α-alumina (R$\bar{3}$c, rhombohedral), nearest-neighbor C$_\text{O}$–N$_\text{O}$ pair, charge +1, spin 1, about C1 symmetry, nucleus: Al with 4 O at 1.75 to 2.18 Å, 1 N at 1.90 Å and 1 C at 2.02 Å, 2.02 Å from the atom with the most spin / DD-PBE0 on HSE06 geometries (remark: the ground state is unsure; the isotropic part lacks core polarization) / isotropic hyperfine parameter a for ²⁷Al -23.3 MHz / ²⁷Al dipolar hyperfine coupling b (A$_∥$ = a$_{iso}$ + 2b) 4.09 MHz